Computed values

Al3Ru4B2 (P4/mmm, tetragonal), geometry optimized at the r²SCAN level by r2SCAN+SOC -> Sharvin conductance per unit area through the (001) plane 0.446 ×10¹⁵ S/m², Sharvin conductance per unit area through the (100) plane 0.252 ×10¹⁵ S/m², Sharvin conductance per unit area through the (110) plane 0.260 ×10¹⁵ S/m², Sharvin conductance per unit area through the (101) plane 0.429 ×10¹⁵ S/m², Sharvin conductance per unit area through the (111) plane 0.414 ×10¹⁵ S/m²
Zr5Pb3Sn (P63/mcm), r2SCAN structure by HSE06 hybrid DFT -> Sharvin conductance per unit area through the (0001) plane 0.408 ×10¹⁵ S/m², Sharvin conductance per unit area through the (10-10) plane 0.252 ×10¹⁵ S/m², Sharvin conductance per unit area through the (11-20) plane 0.254 ×10¹⁵ S/m², Sharvin conductance per unit area through the (10-11) plane 0.369 ×10¹⁵ S/m²
Pt3Zr5 (P6_3/mcm, hexagonal), geometry optimized at the r²SCAN level by r2SCAN+SOC -> Sharvin conductance per unit area through the (0001) plane 0.333 ×10¹⁵ S/m², Sharvin conductance per unit area through the (10-10) plane 0.234 ×10¹⁵ S/m², Sharvin conductance per unit area through the (11-20) plane 0.233 ×10¹⁵ S/m², Sharvin conductance per unit area through the (10-11) plane 0.322 ×10¹⁵ S/m²
LuSi (Cmcm, orthorhombic) by DFT (PBEsol) (remark: not checked against measurements) -> Sharvin conductance per unit area through the (001) plane 0.784 ×10¹⁵ S/m², Sharvin conductance per unit area through the (100) plane 0.238 ×10¹⁵ S/m², Sharvin conductance per unit area through the (010) plane 0.316 ×10¹⁵ S/m², Sharvin conductance per unit area through the (110) plane 0.254 ×10¹⁵ S/m², Sharvin conductance per unit area through the (101) plane 0.605 ×10¹⁵ S/m², Sharvin conductance per unit area through the (011) plane 0.741 ×10¹⁵ S/m²
SnCa2Ge2 (P4/mbm, tetragonal), geometry optimized at the r²SCAN level by r2SCAN+SOC -> Sharvin conductance per unit area through the (001) plane 0.251 ×10¹⁵ S/m², Sharvin conductance per unit area through the (100) plane 0.394 ×10¹⁵ S/m², Sharvin conductance per unit area through the (110) plane 0.380 ×10¹⁵ S/m², Sharvin conductance per unit area through the (101) plane 0.349 ×10¹⁵ S/m², Sharvin conductance per unit area through the (111) plane 0.364 ×10¹⁵ S/m²
TiP-type HfAs, geometry optimized at the r²SCAN level by HSE06 hybrid DFT -> Sharvin conductance per unit area through the (0001) plane 0.210 ×10¹⁵ S/m², Sharvin conductance per unit area through the (10-10) plane 0.284 ×10¹⁵ S/m², Sharvin conductance per unit area through the (11-20) plane 0.288 ×10¹⁵ S/m², Sharvin conductance per unit area through the (10-11) plane 0.280 ×10¹⁵ S/m²
KB6 (Pm-3m), r2SCAN structure by r2SCAN meta-GGA -> Sharvin conductance per unit area through the (001) plane 0.410 ×10¹⁵ S/m², Sharvin conductance per unit area through the (110) plane 0.433 ×10¹⁵ S/m², Sharvin conductance per unit area through the (111) plane 0.421 ×10¹⁵ S/m²
Al6Ru (Cmcm, orthorhombic), crystal structure from r2SCAN, cell edges b, a, c in order of increasing length by HSE06 hybrid DFT -> Sharvin conductance per unit area through the (001) plane 0.312 ×10¹⁵ S/m², Sharvin conductance per unit area through the (100) plane 0.151 ×10¹⁵ S/m², Sharvin conductance per unit area through the (010) plane 0.380 ×10¹⁵ S/m², Sharvin conductance per unit area through the (110) plane 0.307 ×10¹⁵ S/m², Sharvin conductance per unit area through the (101) plane 0.246 ×10¹⁵ S/m², Sharvin conductance per unit area through the (011) plane 0.370 ×10¹⁵ S/m²
Hg2Rb (Imma, orthorhombic), r2SCAN-optimized geometry with lattice parameters a < b < c by r2SCAN+SOC -> Sharvin conductance per unit area through the (111) plane 0.329 ×10¹⁵ S/m²
Ga5CoLu (P4/mmm, tetragonal), geometry optimized at the r²SCAN level by DFT (PBEsol) -> Sharvin conductance per unit area through the (001) plane 0.363 ×10¹⁵ S/m², Sharvin conductance per unit area through the (100) plane 0.498 ×10¹⁵ S/m², Sharvin conductance per unit area through the (110) plane 0.541 ×10¹⁵ S/m², Sharvin conductance per unit area through the (101) plane 0.486 ×10¹⁵ S/m², Sharvin conductance per unit area through the (111) plane 0.517 ×10¹⁵ S/m²
ZnCu2Zr3 (Fd-3m, cubic), geometry optimized at the r²SCAN level by DFT (PBEsol) -> Sharvin conductance per unit area through the (001) plane 0.409 ×10¹⁵ S/m², Sharvin conductance per unit area through the (110) plane 0.410 ×10¹⁵ S/m², Sharvin conductance per unit area through the (111) plane 0.412 ×10¹⁵ S/m²
A15 CoV3, geometry optimized at the r²SCAN level by DFT (PBEsol) -> Sharvin conductance per unit area through the (001) plane 0.562 ×10¹⁵ S/m², Sharvin conductance per unit area through the (110) plane 0.567 ×10¹⁵ S/m², Sharvin conductance per unit area through the (111) plane 0.591 ×10¹⁵ S/m²
Zr3Cu4Si6 (I4/mmm), r2SCAN structure by LAK -> Sharvin conductance per unit area through the (001) plane 0.167 ×10¹⁵ S/m², Sharvin conductance per unit area through the (100) plane 0.364 ×10¹⁵ S/m², Sharvin conductance per unit area through the (110) plane 0.338 ×10¹⁵ S/m², Sharvin conductance per unit area through the (101) plane 0.362 ×10¹⁵ S/m², Sharvin conductance per unit area through the (111) plane 0.338 ×10¹⁵ S/m²
Heusler InZrAu2, geometry optimized at the r²SCAN level by LAK -> Sharvin conductance per unit area through the (001) plane 0.491 ×10¹⁵ S/m², Sharvin conductance per unit area through the (110) plane 0.508 ×10¹⁵ S/m², Sharvin conductance per unit area through the (111) plane 0.542 ×10¹⁵ S/m²
Ni2Zr (Fd-3m, cubic), geometry optimized at the r²SCAN level by DFT (PBEsol) (remark: the lattice has imaginary phonons at 295 K in one or more functionals) -> Sharvin conductance per unit area through the (001) plane 0.747 ×10¹⁵ S/m², Sharvin conductance per unit area through the (110) plane 0.774 ×10¹⁵ S/m², Sharvin conductance per unit area through the (111) plane 0.786 ×10¹⁵ S/m²
ScGe2 (Cmcm, orthorhombic) by r2SCAN+SOC (remark: not checked against measurements) -> Sharvin conductance per unit area through the (001) plane 0.704 ×10¹⁵ S/m², Sharvin conductance per unit area through the (100) plane 0.591 ×10¹⁵ S/m², Sharvin conductance per unit area through the (010) plane 0.438 ×10¹⁵ S/m², Sharvin conductance per unit area through the (110) plane 0.585 ×10¹⁵ S/m², Sharvin conductance per unit area through the (101) plane 0.629 ×10¹⁵ S/m², Sharvin conductance per unit area through the (011) plane 0.699 ×10¹⁵ S/m²
NiZrSb (Pnma, orthorhombic), crystal structure from r2SCAN, cell edges b, a, c in order of increasing length by r2SCAN meta-GGA -> Sharvin conductance per unit area through the (111) plane 0.341 ×10¹⁵ S/m²
VHfP (Pnma, orthorhombic), crystal structure from r2SCAN, cell edges b, a, c in order of increasing length by HSE06 hybrid DFT -> Sharvin conductance per unit area through the (111) plane 0.272 ×10¹⁵ S/m²
AlTi3C2 MAX phase by r2SCAN+SOC (remark: not checked against measurements) -> Sharvin conductance per unit area through the (0001) plane 0.168 ×10¹⁵ S/m², Sharvin conductance per unit area through the (10-10) plane 0.450 ×10¹⁵ S/m², Sharvin conductance per unit area through the (11-20) plane 0.436 ×10¹⁵ S/m², Sharvin conductance per unit area through the (10-11) plane 0.447 ×10¹⁵ S/m², orientation-averaged ballistic conductance per unit area 0.372 ×10¹⁵ S/m²
D03 Mg3La, geometry optimized at the r²SCAN level by r2SCAN meta-GGA -> Sharvin conductance per unit area through the (001) plane 0.416 ×10¹⁵ S/m², Sharvin conductance per unit area through the (110) plane 0.433 ×10¹⁵ S/m², Sharvin conductance per unit area through the (111) plane 0.439 ×10¹⁵ S/m²
Al2Ru3La5 (I2_13, cubic), geometry optimized at the r²SCAN level by r2SCAN+SOC -> Sharvin conductance per unit area through the (001) plane 0.238 ×10¹⁵ S/m², Sharvin conductance per unit area through the (110) plane 0.236 ×10¹⁵ S/m², Sharvin conductance per unit area through the (111) plane 0.237 ×10¹⁵ S/m²
hcp Ca by RPBE (remark: not checked against measurements) -> Sharvin conductance per unit area through the (0001) plane 0.449 ×10¹⁵ S/m², Sharvin conductance per unit area through the (10-10) plane 0.362 ×10¹⁵ S/m², Sharvin conductance per unit area through the (11-20) plane 0.369 ×10¹⁵ S/m², Sharvin conductance per unit area through the (10-11) plane 0.403 ×10¹⁵ S/m², orientation-averaged ballistic conductance per unit area 0.407 ×10¹⁵ S/m²
CoYGe2 (Cmcm, orthorhombic), r2SCAN-relaxed structure, c < a < b by r2SCAN+SOC -> Sharvin conductance per unit area through the (111) plane 0.645 ×10¹⁵ S/m²
Zr5Pb3Te (P63/mcm), r2SCAN structure by r2SCAN+SOC -> Sharvin conductance per unit area through the (0001) plane 0.197 ×10¹⁵ S/m², Sharvin conductance per unit area through the (10-10) plane 0.131 ×10¹⁵ S/m², Sharvin conductance per unit area through the (11-20) plane 0.132 ×10¹⁵ S/m², Sharvin conductance per unit area through the (10-11) plane 0.176 ×10¹⁵ S/m²
TaSnS2 (P6_3/mmc, hexagonal), geometry optimized at the r²SCAN level by LAK -> Sharvin conductance per unit area through the (0001) plane 0.111 ×10¹⁵ S/m², Sharvin conductance per unit area through the (10-10) plane 0.382 ×10¹⁵ S/m², Sharvin conductance per unit area through the (11-20) plane 0.365 ×10¹⁵ S/m², Sharvin conductance per unit area through the (10-11) plane 0.382 ×10¹⁵ S/m²
Nb5Ge3 (I4/mcm), r2SCAN structure by LAK -> Sharvin conductance per unit area through the (001) plane 0.267 ×10¹⁵ S/m², Sharvin conductance per unit area through the (100) plane 0.331 ×10¹⁵ S/m², Sharvin conductance per unit area through the (110) plane 0.342 ×10¹⁵ S/m², Sharvin conductance per unit area through the (101) plane 0.298 ×10¹⁵ S/m², Sharvin conductance per unit area through the (111) plane 0.311 ×10¹⁵ S/m²
KSn2 (P63/mmc), r2SCAN structure by HSE06 hybrid DFT -> Sharvin conductance per unit area through the (0001) plane 0.374 ×10¹⁵ S/m², Sharvin conductance per unit area through the (10-10) plane 0.424 ×10¹⁵ S/m², Sharvin conductance per unit area through the (11-20) plane 0.446 ×10¹⁵ S/m², Sharvin conductance per unit area through the (10-11) plane 0.447 ×10¹⁵ S/m²
Heusler InCu2Lu (Fm-3m, cubic) by HSE06 hybrid DFT (remark: not checked against measurements) -> Sharvin conductance per unit area through the (001) plane 0.472 ×10¹⁵ S/m², Sharvin conductance per unit area through the (110) plane 0.481 ×10¹⁵ S/m², Sharvin conductance per unit area through the (111) plane 0.513 ×10¹⁵ S/m², orientation-averaged ballistic conductance per unit area 0.490 ×10¹⁵ S/m²
Ni6Mo2P3 (Pmmn, orthorhombic), geometry optimized at the r²SCAN level, axis convention a < c < b by HSE06 hybrid DFT -> Sharvin conductance per unit area through the (001) plane 0.318 ×10¹⁵ S/m², Sharvin conductance per unit area through the (100) plane 0.400 ×10¹⁵ S/m², Sharvin conductance per unit area through the (010) plane 0.303 ×10¹⁵ S/m², Sharvin conductance per unit area through the (110) plane 0.394 ×10¹⁵ S/m², Sharvin conductance per unit area through the (101) plane 0.385 ×10¹⁵ S/m², Sharvin conductance per unit area through the (011) plane 0.322 ×10¹⁵ S/m²
Au2SrSi2 (I4/mmm, tetragonal), geometry optimized at the r²SCAN level by r2SCAN meta-GGA -> Sharvin conductance per unit area through the (001) plane 0.579 ×10¹⁵ S/m², Sharvin conductance per unit area through the (100) plane 0.510 ×10¹⁵ S/m², Sharvin conductance per unit area through the (110) plane 0.490 ×10¹⁵ S/m², Sharvin conductance per unit area through the (101) plane 0.516 ×10¹⁵ S/m², Sharvin conductance per unit area through the (111) plane 0.497 ×10¹⁵ S/m²
NiSc3C4 (Immm, orthorhombic), r2SCAN-optimized geometry with lattice parameters a < b < c by LAK -> Sharvin conductance per unit area through the (001) plane 0.104 ×10¹⁵ S/m², Sharvin conductance per unit area through the (100) plane 0.326 ×10¹⁵ S/m², Sharvin conductance per unit area through the (010) plane 0.248 ×10¹⁵ S/m², Sharvin conductance per unit area through the (110) plane 0.293 ×10¹⁵ S/m², Sharvin conductance per unit area through the (101) plane 0.316 ×10¹⁵ S/m², Sharvin conductance per unit area through the (011) plane 0.238 ×10¹⁵ S/m²
Mo2TaB2 (P4/mbm, tetragonal), geometry optimized at the r²SCAN level by DFT (PBEsol) -> Sharvin conductance per unit area through the (001) plane 0.700 ×10¹⁵ S/m², Sharvin conductance per unit area through the (100) plane 0.772 ×10¹⁵ S/m², Sharvin conductance per unit area through the (110) plane 0.733 ×10¹⁵ S/m², Sharvin conductance per unit area through the (101) plane 0.718 ×10¹⁵ S/m², Sharvin conductance per unit area through the (111) plane 0.734 ×10¹⁵ S/m²